- MgZrN2(001) surface in Pnma, 11.1 Å film: HSE specific surface energy 1.51 J m-2
- Sr2P(11-20) surface in R-3m, 8.9 Å film: PET-MAD-S 1.6 (machine-learned potential) specific surface energy 0.72 J m-2